[DFT-PBEsol] Cs2CdSi (cesium cadmium silicide) (Cmcm) (remark: without LO-TO splitting): highest zone-center phonon frequency = 294 cm-1
[MS2] Pb2ScBiO6 (lead scandium bismuth oxide) (Fm-3m): mean electron effective mass = 0.35 m_e
[DFT-HSE06] Ag2Al2S3Te (C2), -0.8% uniaxial strain along [001] (remark: doubtful): hole mass (harmonic mean over directions) = 1.447 m_e
[DFT-PBEsol] Hg-Ag-Zn compound HgAg5Zn2 (I4/mmm) (remark: doubtful: the k-mesh, or the interpolation on it, may be too coarse): density of states within about 0.2 eV of the Fermi level = 0.285 states/eV per atom
[DFT-r2SCAN] Na5AgAs2 (R-3m): mean electron effective mass = 0.16 m_e
[rSCAN] K4BeAsP (R3m) (remark: doubtful): hole mass (harmonic mean over directions) = 2.759 m_e
[MACE-MPA-0 (machine-learned potential)] Ag3AuZn2O8 (silver gold zinc oxide) (P-1): bulk modulus = 91 GPa
[DFT-r2SCAN] Pt-Cu-Al compound PtCuAl (Imma), at p = 5 GPa: longest distance from Pt to its first shell of neighbours = 3.031 Å, change in volume = -2.589 %
[SevenNet-l3i5 (machine-learned potential)] Cd3Zn4Te7 (cadmium zinc telluride) (Cm): lowest optical phonon at the zone centre (negative if imaginary) = 30.82 cm⁻¹
[G0W0+BSE] BaSn2O3 (barium tin oxide) (C2/c), at p = 2 GPa: median energy of the optical transitions = 5.098 eV
[DFT (LDA)] ZnAlInS2Te2 (C2) (remark: doubtful: it includes the strain energy of another functional's geometry): formation energy = -0.60 eV/atom
[DFT-HSE06] PtAuO2 (platinum gold oxide) (P2/m), under uniaxial strain of -2% in the [001] direction: density of states within about 0.2 eV of the Fermi level = 0.089 states/eV per atom
[PET-MAD-S 1.6 (machine-learned potential)] Ba-Cu-Sn-Bi compound Ba2Cu4Sn3Bi (P-4m2), (100) biaxial strain, ε = +1%: energy relative to the unstrained cell = 1.392 meV/atom, mean in-plane stress, positive in tension = 0.917 GPa
[DFT-PBEsol] Pt-Cu compound Pt7Cu (Fm-3m), at p = 10 GPa: density of states within about 0.2 eV of the Fermi level = 1.105 states/eV per atom
[B1WC] Cd2Mg2S3Se (Cmm2): calculated smallest direct gap = 2.834 eV
[DFT-HSE06] RbNbS3 (rubidium niobium sulfide) (Amm2): calculated smallest direct gap = 1.772 eV